DFT results

| crystal | symmetry | case | theory | remark | mean electron effective mass [electron masses] | expt. |
|---|---|---|---|---|---|---|
| trigonal AlScYN3 | P3m1 | - | DFT-PBEsol | doubtful: the gap is so narrow that the bands may be inverted | 0.27 | - |
| tetragonal NbLaO4 | P-4m2 | in the unit cell of YNbO4 | DFT-PBE | - | 0.81 | - |
| rutile TiO2 | - | under 3 GPa pressure | GFN1-xTB (tight binding) | - | 1.11 | TiO2 (anatase, I41/amd) at ambient pressure: electron mass = 1 m_e (single crystal) |
| ordered GeSe0.5Te0.5 | - | nanosheet, uniaxial strain of +2% in the sheet plane, transverse to the shortest primitive vector, no Poisson relaxation | GLLB-SC | - | 0.57 | - |
| rhombohedral H2SnMoO6 | R-3 | - | DFT-PBE | - | 0.98 | - |
| monoclinic Li2P3 | C2/m | - | PBE+D3(BJ) | - | 0.32 | - |
| tetragonal CaBaOSe | P4/mmm | under 1.5 GPa pressure | DFT-PBE | - | 0.39 | - |
| rhombohedral ZnHfO3 | R32 | uniaxial [0001] strain of +0.75% | PBE+U | - | 0.37 | - |
| rhombohedral AlLaSe3 | R-3c | - | DFT-PBEsol | - | 0.69 | - |
| trigonal ordered ZnS0.75Se0.25 | P3m1 | (0001) in-plane biaxial strain of -1% | DFT-PBE | - | 0.15 | - |
| trigonal Mo3WS3Se5 | P3m1 | (0001) in-plane biaxial strain of -1.5% | PBE+D3(BJ) | - | 0.48 | - |
| hexagonal SiS2 | P6222 | - | DFT-PBEsol | - | 0.31 | - |
| rhombohedral AlGa2LuO6 | R3 | - | DFT-r2SCAN | - | 0.34 | - |
| monoclinic SnHfGeSi3N8 | Pm | under 4.5 GPa pressure | WC | - | 0.41 | - |
| monoclinic PtHfS4 | P2/m | - | DFT-PBE | - | 0.43 | - |
| trigonal Al5GaP6 | P3m1 | in the unit cell of GaAl5As6 | DFT-r2SCAN | doubtful | 0.36 | - |